{"compound": "C54 titanium disilicide", "space_group": "Fddd", "system": "(010) facet, 8.2 Å thick", "method": "PBEsol", "surface energy [J/m²]": 2.16}